Calculated properties

LiBe2AlTe4 (I-42m)
functional: HSE06
theoretical least direct gap: 2.85 eV

BaNi6C2 (Fd-3m)
functional: r²SCAN+rVV10
volume: 13.3 Å³ per atom

Fe2Ir (I4/mmm)
functional: r²SCAN
lead of parallel spins over the best other order: 61 meV per magnetic atom

ReSiO4 (Cmcm)
functional: r²SCAN
largest atomic moment: 1.35 μB
magnetisation: 0.00 T

CoS2 (Pa-3)
functional: r²SCAN+rVV10
density: 4.90 g/cm³
energy above competing phases: -39 meV/atom
cohesive energy: 4.22 eV/atom
states at Fermi level: 0.32 per eV per atom
experimental value: density = 4.8 g/cm³ (cattierite)

Mn5Rh7Te2 (R-3m)
functional: r²SCAN
volume: 15.1 Å³ per atom

KNbO3 (P4mm)
functional: r²SCAN+rVV10
density: 4.66 g/cm³
cohesive energy: 6.08 eV/atom
experimental value: KNbO3 (orthorhombic, Amm2): density = 4.621 g/cm³ (single crystal)

NaReO4 (I41/amd)
functional: HSE06
energy of formation: -1.78 eV per atom
experimental value: NaReO4 (I41/a): formation enthalpy = -1042 kJ/mol (298.15 K)

Fe4Co2BP2 (Amm2)
functional: r²SCAN
energy of formation: -0.30 eV per atom

Mn2SnSe4 (Cmmm)
functional: r²SCAN
volume: 23.1 Å³ per atom

NaGaH3 (P-3)
functional: r²SCAN
density: 2.15 g/cm³
cohesive energy: 2.32 eV/atom

NiMn2O4 (Fdd2)
functional: r²SCAN+U
largest atomic moment: 3.32 μB
magnetisation: 0.00 T
lead of parallel spins over the best other order: -58 meV per magnetic atom
experimental value: NiMn2O4 (phase not stated): saturation moment per atom = 0.25 μB (4.2 K, cation distribution parameter y = 0.93)